{"compound": "Mg2Zn2S3Te", "space_group": "P3m1", "system": "pressure: 6 GPa", "method": "hybrid DFT (HSE06)", "relative volume change [%]": -8.437}
{"compound": "Ca3Se2Te", "space_group": "P-3m1", "system": "at 2 GPa", "method": "DFT (r2SCAN)", "relative volume change [%]": -3.821}
{"compound": "AgPN2", "space_group": "I-42d", "system": "pressure: 16 GPa", "method": "DFT (r2SCAN)", "relative volume change [%]": -6.682}
{"compound": "rutile VO2", "system": "pressure: 2.5 GPa", "method": "DFT (r2SCAN)", "relative volume change [%]": -0.991}
{"compound": "Hf2SnS6", "space_group": "P-3m1", "system": "pressure: 1.5 GPa", "method": "HSE06+D3", "relative volume change [%]": -5.446}
{"compound": "LiCd2GaTe4", "space_group": "I-42m", "system": "pressure: 3 GPa", "method": "DFT (r2SCAN)", "relative volume change [%]": -7.176}
{"compound": "Sc2Co3Ga", "space_group": "R-3m", "system": "at 10 GPa", "method": "DFT (r2SCAN)", "relative volume change [%]": -5.603}
{"compound": "Cd2ZnSe3", "space_group": "I-4m2", "system": "pressure: 6 GPa", "method": "DFT (r2SCAN)", "relative volume change [%]": -8.412}